First-principles data

amorphous Bi58Pb19Hf18Ti5 oxide
functional: r2SCAN+rVV10
remark: a learned potential made the glass
density: 8.350 g/cc
modulus of elasticity: 49.0 GPa
average cation coordination number: 5.01
average bond distance: 2.227 Å
formation energy per atom (E_form): -1.90 eV per atom

amorphous antimony-selenium (53 at.% Sb and 47 at.% Se)
functional: r2SCAN with HSE06's shift
remark: a learned potential made the glass
index of refraction at 1550 nm: 4.395

amorphous Si₀.₅₇C₀.₄₃:H (14 at.% H, 2.248 g/cm3)
functional: DFT-r2SCAN
remark: a learned potential made the glass
zero-frequency dielectric constant: 11.1

amorphous Ge33Se53Te14
functional: DFT-r2SCAN
remark: a learned potential made the glass
zero-frequency dielectric constant: 10.7

amorphous germanium-antimony-tellurium-selenium (14 at.% Ge, 25 at.% Sb, 12.8 at.% Te and 48.2 at.% Se)
functional: r2SCAN+D3
remark: a learned potential made the glass
formation energy per atom (ΔE_f): -0.147 eV per atom

amorphous Al-Mg-Zr-O (cation ratio Al:Mg:Zr = 66:22:12)
functional: r2SCAN+rVV10
remark: a learned potential made the glass
density: 3.437 g/cc
modulus of elasticity: 137 GPa
average cation coordination number: 4.76
average bond distance: 1.898 Å
formation energy per atom (E_form): -3.23 eV per atom

amorphous germanium-tellurium-selenium (30 at.% Ge, 46 at.% Te and 24 at.% Se)
functional: r2SCAN with HSE06's shift
remark: a learned potential made the glass
index of refraction at 1550 nm: 3.662

amorphous germanium-tellurium-selenium (45 at.% Ge, 17 at.% Te and 38 at.% Se)
functional: DFT-r2SCAN
remark: a learned potential made the glass
zero-frequency dielectric constant: 21.1

amorphous In-Sn-Si-O (cation ratio In:Sn:Si = 49:39:12)
functional: r2SCAN with HSE06's shift
remark: a learned potential made the glass
calculated E_g (Tauc): 2.45 eV
index of refraction at 633 nm: 2.014

amorphous Si-doped Ta₂O₅ (16 cation % Si)
functional: DFT-r2SCAN
remark: a learned potential made the glass
zero-frequency dielectric constant: 12.9

amorphous Co70Zr17Si13
functional: DFT-r2SCAN
remark: a learned potential made the glass
density: 7.835 g/cc
average CN: 12.4
average bond distance: 2.628 Å
formation energy per atom (E_form): -0.161 eV per atom

amorphous Ta51Zn38La11 oxide
functional: DFT-r2SCAN
remark: a learned potential made the glass
zero-frequency dielectric constant: 18.2

amorphous Al-Ba-O (cation ratio Al:Ba = 60:40)
functional: DFT-r2SCAN
remark: a learned potential made the glass
zero-frequency dielectric constant: 12.1

amorphous SiB₀.₉₄₆N₀.₇₅₇ (2.415 g/cm3)
functional: r2SCAN+rVV10
remark: a learned potential made the glass
modulus of elasticity: 156 GPa
average CN: 3.69
average bond distance: 1.857 Å
formation energy per atom (E_form): -0.320 eV per atom
pressure P: 0.44 GPa

amorphous B₀.₅₇₇N₀.₄₂₃:H (29 at.% H, 2.492 g/cm3)
functional: DFT-r2SCAN
remark: a learned potential made the glass
zero-frequency dielectric constant: 7.48

amorphous Al-doped TiO₂ (9 cation % Al)
functional: DFT-r2SCAN
remark: a learned potential made the glass
zero-frequency dielectric constant: 31.9

amorphous Hf44Si35Al21 oxide
functional: r2SCAN+rVV10
remark: a learned potential made the glass
density: 5.614 g/cc
modulus of elasticity: 113 GPa
average cation coordination number: 5.09
average bond distance: 1.914 Å
formation energy per atom (E_form): -3.31 eV per atom

amorphous Al90Si10 oxynitride with 27% N
functional: r2SCAN+rVV10
remark: a learned potential made the glass
density: 3.080 g/cc
modulus of elasticity: 177 GPa
average cation coordination number: 4.36
average bond distance: 1.818 Å
formation energy per atom (E_form): -2.64 eV per atom

amorphous indium-antimony-tellurium (5 at.% In, 20 at.% Sb and 75 at.% Te)
functional: r2SCAN with HSE06's shift
remark: a learned potential made the glass
index of refraction at 1550 nm: 4.981

amorphous Ge25Se39Te36
functional: r2SCAN with HSE06's shift
remark: a learned potential made the glass
index of refraction at 1550 nm: 3.127

amorphous Ga-Zn-Zr-O (cation ratio Ga:Zn:Zr = 40:32:28)
functional: r2SCAN+rVV10
remark: a learned potential made the glass
density: 5.369 g/cc
modulus of elasticity: 109 GPa
average cation coordination number: 4.97
average bond distance: 2.003 Å
formation energy per atom (E_form): -2.43 eV per atom

amorphous Hf₂₆.₈Ba₁₄.₄O₄₀.₆N₁₈.₂
functional: r2SCAN+rVV10
remark: a learned potential made the glass
density: 7.739 g/cc
modulus of elasticity: 81.2 GPa
average cation coordination number: 5.85
average bond distance: 2.370 Å
formation energy per atom (E_form): -2.90 eV per atom

amorphous Nb58Ti30Ge12 oxide
functional: r2SCAN with HSE06's shift
remark: a learned potential made the glass
calculated E_g (Tauc): 4.14 eV
index of refraction at 633 nm: 2.156

amorphous Zr-Ge-Ba-O (cation ratio Zr:Ge:Ba = 47:30:23)
functional: DFT-r2SCAN
remark: a learned potential made the glass
zero-frequency dielectric constant: 15.3

amorphous germanium-arsenic-selenium (14 at.% Ge, 22 at.% As and 64 at.% Se)
functional: DFT-r2SCAN
remark: a learned potential made the glass
zero-frequency dielectric constant: 9.79

amorphous (Hf₀.₈₃Si₀.₁₇)O₂
functional: r2SCAN with HSE06's shift
remark: a learned potential made the glass
calculated E_g (Tauc): 5.57 eV
index of refraction at 633 nm: 2.006

amorphous Pb-Ti-Bi-La-O (cation ratio Pb:Ti:Bi:La = 31:29:21:19)
functional: r2SCAN+rVV10
remark: a learned potential made the glass
density: 6.949 g/cc
modulus of elasticity: 52.6 GPa
average cation coordination number: 5.26
average bond distance: 2.256 Å
formation energy per atom (E_form): -2.47 eV per atom

amorphous Al82Ti18 oxide
functional: r2SCAN with HSE06's shift
remark: a learned potential made the glass
calculated E_g (Tauc): 4.29 eV
index of refraction at 633 nm: 1.816

amorphous Hf-Ta-Al-O (cation ratio Hf:Ta:Al = 53:36:11)
functional: DFT-r2SCAN
remark: a learned potential made the glass
zero-frequency dielectric constant: 17.7

amorphous Ta-Al-Ti-O (cation ratio Ta:Al:Ti = 65:27:8)
functional: DFT-r2SCAN
remark: a learned potential made the glass
zero-frequency dielectric constant: 14.3

amorphous Al₂₇.₅B₁₆.₁O₃₈.₃N₁₈
functional: DFT-r2SCAN
remark: a learned potential made the glass
zero-frequency dielectric constant: 7.45

amorphous Hf₂₁.₅Al₁₇.₆O₄₃.₈N₁₇
functional: r2SCAN+rVV10
remark: a learned potential made the glass
density: 7.485 g/cc
modulus of elasticity: 169 GPa
average cation coordination number: 5.36
average bond distance: 2.020 Å
formation energy per atom (E_form): -2.92 eV per atom